Calculated properties

crystal & symmetry & method & remark & highest zone-center phonon [cm-1] \\
\hline
Cd2Hg3S2Te3 & R3m & PBEsol & without LO-TO splitting & 278 \\
CuPSe & Pnma & MACE-MPA-0 (machine-learned potential) & without LO-TO splitting & 373 \\